Calculated properties

1. orthorhombic Ni$_2$Pt$_4$Si$_3$ [#38]: MACE-MPA-0 (machine-learned potential) (remark: doubtful: the cell and its end members may not have kept one structure) mixing energy relative to Pt$_2$Si and Ni$_2$Si in the P$\bar{6}$2m structure 28.41 meV atom⁻¹